{"formula": "amorphous indium zinc oxide with an atomic In:Zn ratio of 1:2", "case": "Zn atom (bonded to 4 O at 1.90 to 1.98 Å), no defects, quench #2", "xc": "r2SCAN with semicore states", "remark": "such values missed their lab check; a learned potential made the glass", "⁶⁷Zn quadrupolar coupling constant C_Q [MHz]": 18.0}
{"formula": "amorphous In-Zn oxide (In:Zn = 1:3)", "case": "Zn atom (with a share of the trapped electrons; neighbours O at 1.95, 1.98 and 2.10 Å; nearest metal Zn at 2.51 Å; 1.63 Å from the defect) at an O vacancy (charge 0; the missing O was bonded to 2 In and 2 Zn; nearest metals Zn at 1.6 Å, In at 2.0 Å, Zn at 2.2 Å, In at 2.6 Å and Zn at 2.7 Å)", "xc": "LAK on r2SCAN geometries", "remark": "such values missed their lab check; a learned potential made the glass; it may ionize in a larger cell", "⁶⁷Zn quadrupolar coupling constant C_Q [MHz]": 14.9, "quadrupolar asymmetry parameter ηQ": 0.55}
{"formula": "amorphous InGaZnO4 with a low mass density of 4.75 g cm⁻³", "case": "Zn atom (bonded to 4 O; 2.63 Å from the defect) at interstitial H (charge -1; as a hydroxyl; nearest metals Ga at 2.4 Å, Zn at 2.6 Å, In at 2.6 Å, Ga at 3.0 Å and Ga at 3.1 Å)", "xc": "LAK on r2SCAN geometries", "remark": "such values missed their lab check; a learned potential made the glass; metals trap two of the electrons, and in HSE06 such forms are almost never as stable as charge +1; includes a lasting rearrangement of the glass", "⁶⁷Zn quadrupolar coupling constant C_Q [MHz]": 52.7}
{"formula": "amorphous gallium zinc oxide with an atomic Ga:Zn ratio of 1:1", "case": "Zn atom (bonded to 4 O at 1.92 to 2.10 Å), no defects, quench #2", "xc": "HSE06 on r2SCAN geometries", "remark": "such values missed their lab check; a learned potential made the glass", "⁶⁷Zn quadrupolar coupling constant C_Q [MHz]": 19.6}
{"formula": "amorphous In-Ga-Zn-O (In:Ga:Zn = 5:1:3)", "case": "Zn atom (bonded to 6 O at 1.98 to 2.43 Å), no defects, quench #1", "xc": "LAK on r2SCAN geometries", "remark": "such values missed their lab check; a learned potential made the glass", "⁶⁷Zn quadrupolar coupling constant C_Q [MHz]": -7.1}
{"formula": "amorphous gallium zinc oxide with an atomic Ga:Zn ratio of 1:2", "case": "Zn atom (bonded to 4 O; 3.14 Å from the defect) at an O vacancy holding one H (charge +1; as H on metal; the missing O was bonded to 1 Ga and 3 Zn; nearest metals Ga at 1.8 Å, Zn at 1.9 Å, Zn at 2.4 Å, Zn at 3.0 Å and Zn at 3.2 Å)", "xc": "DFT-r2SCAN", "remark": "such values missed their lab check; a learned potential made the glass", "⁶⁷Zn quadrupolar coupling constant C_Q [MHz]": -24.5, "quadrupolar asymmetry parameter ηQ": 0.84}
{"formula": "amorphous In-Ga-Zn-O (In:Ga:Zn = 1:1:2)", "case": "Zn atom (bonded to 4 O at 1.91 to 2.09 Å), no defects, quench #2", "xc": "LAK on r2SCAN geometries", "remark": "such values missed their lab check; a learned potential made the glass; the sign means little, as η is near 1", "⁶⁷Zn quadrupolar coupling constant C_Q [MHz]": 29.0}
{"formula": "amorphous indium zinc oxide with an atomic In:Zn ratio of 2:1", "case": "Zn atom (bonded to 4 O; 3.79 Å from the defect) at an O vacancy (charge +2; the missing O was bonded to 4 In; nearest metals In at 2.0 Å, In at 2.1 Å, In at 2.3 Å, In at 2.6 Å and In at 3.4 Å)", "xc": "HSE06 on r2SCAN geometries", "remark": "such values missed their lab check; a learned potential made the glass", "⁶⁷Zn quadrupolar coupling constant C_Q [MHz]": 23.5}
{"formula": "amorphous gallium zinc oxide with an atomic Ga:Zn ratio of 5:1", "case": "Zn atom (bonded to 4 O; to 5 O without the defect; 3.15 Å from the defect) at interstitial H (charge -1; as H on metal; nearest metals Ga at 1.6 Å, Ga at 2.4 Å, Ga at 2.9 Å, Ga at 3.0 Å and Zn at 3.1 Å)", "xc": "DFT-r2SCAN", "remark": "such values missed their lab check; a learned potential made the glass; usually not the lowest form at this charge", "⁶⁷Zn quadrupolar coupling constant C_Q [MHz]": 17.9, "quadrupolar asymmetry parameter ηQ": 0.56}
{"formula": "amorphous In-Ga-Zn-O (In:Ga:Zn = 3:1:2)", "case": "Zn atom (bonded to 4 O; 3.20 Å from the defect) at an O vacancy holding two H (charge 0; as two H on metals; the missing O was bonded to 2 In and 1 Ga; nearest metals Ga at 1.8 Å, In at 2.1 Å, In at 2.4 Å, Ga at 3.4 Å and Zn at 3.5 Å)", "xc": "HSE06 on r2SCAN geometries", "remark": "such values missed their lab check; a learned potential made the glass", "⁶⁷Zn quadrupolar coupling constant C_Q [MHz]": 20.2}
{"formula": "amorphous In-Ga-Zn-O (In:Ga:Zn = 1:1:4)", "case": "Zn atom (bonded to 4 O; 3.93 Å from the defect) at interstitial H (charge -1; as H on metal; nearest metals Ga at 1.6 Å, Zn at 2.6 Å, Zn at 2.9 Å, Zn at 3.0 Å and Zn at 3.0 Å)", "xc": "HSE06 on r2SCAN geometries", "remark": "such values missed their lab check; a learned potential made the glass; usually not the lowest form at this charge", "⁶⁷Zn quadrupolar coupling constant C_Q [MHz]": 20.6}
{"formula": "amorphous In-Ga-Zn oxide (In:Ga:Zn = 5:1:6)", "case": "Zn atom (bonded to 4 O; 3.78 Å from the defect) at an O vacancy holding one H (charge -1; as H on metal; the missing O was bonded to 2 In and 2 Zn; nearest metals Zn at 1.9 Å, In at 2.1 Å, In at 2.1 Å, Zn at 2.5 Å and In at 3.2 Å)", "xc": "DFT-r2SCAN", "remark": "such values missed their lab check; a learned potential made the glass; it may ionize in a larger cell; metals trap two of the electrons, and in HSE06 such forms are almost never as stable as charge +1", "⁶⁷Zn quadrupolar coupling constant C_Q [MHz]": 22.7, "quadrupolar asymmetry parameter ηQ": 0.10}
{"formula": "amorphous In-Ga-Zn oxide (In:Ga:Zn = 10:1:1)", "case": "Zn atom (bonded to 4 O; 3.38 Å from the defect) at an O vacancy (charge +2; the missing O was bonded to 3 In; nearest metals In at 2.4 Å, In at 2.6 Å, In at 2.9 Å, In at 2.9 Å and Zn at 3.2 Å)", "xc": "DFT-r2SCAN", "remark": "such values missed their lab check; a learned potential made the glass", "⁶⁷Zn quadrupolar coupling constant C_Q [MHz]": 35.8, "quadrupolar asymmetry parameter ηQ": 0.30}
{"formula": "amorphous In-Ga-Zn oxide (In:Ga:Zn = 2:1:3)", "case": "Zn atom (bonded to 5 O; 3.49 Å from the defect) at interstitial H (charge -1; as H on metal; nearest metals Ga at 1.6 Å, Ga at 2.0 Å, Zn at 2.6 Å, Zn at 3.1 Å and In at 3.3 Å)", "xc": "LAK on r2SCAN geometries", "remark": "such values missed their lab check; a learned potential made the glass; usually not the lowest form at this charge; the sign means little, as η is near 1", "⁶⁷Zn quadrupolar coupling constant C_Q [MHz]": -15.1}
{"formula": "amorphous In-Ga-Zn-O (In:Ga:Zn = 2:3:1)", "case": "Zn atom (bonded to 4 O; 3.73 Å from the defect) at an O vacancy holding one H (charge -1; as H on metal; the missing O was bonded to 1 In and 2 Ga; nearest metals Ga at 1.8 Å, Ga at 1.8 Å, In at 2.1 Å, Ga at 3.6 Å and Ga at 3.6 Å)", "xc": "HSE06 on r2SCAN geometries", "remark": "such values missed their lab check; a learned potential made the glass; it may ionize in a larger cell; metals trap two of the electrons, and in HSE06 such forms are almost never as stable as charge +1", "⁶⁷Zn quadrupolar coupling constant C_Q [MHz]": 21.2}
{"formula": "amorphous In-Ga-Zn-O (In:Ga:Zn = 2:1:2)", "case": "Zn atom (neighbours O at 1.91, 1.99, 1.99 and 2.01 Å; nearest metal Zn at 2.83 Å; 3.65 Å from the defect) at interstitial H (charge +1; as a hydroxyl; nearest metals Zn at 2.5 Å, Zn at 2.5 Å, Zn at 2.5 Å, In at 2.6 Å and In at 2.7 Å)", "xc": "DFT-r2SCAN", "remark": "such values missed their lab check; a learned potential made the glass; the structure isn't a minimum in HSE06", "⁶⁷Zn quadrupolar coupling constant C_Q [MHz]": 16.0, "quadrupolar asymmetry parameter ηQ": 0.70}